Computed values

Compound & Symmetry & Theory & Maximum site-projected spin moment [Bohr magnetons] \\
\hline
AgFeI4 & C2 & optB88-vdW & 3.555 \\
OsCl$_4$ & Cmmm & LDA & 0.980 \\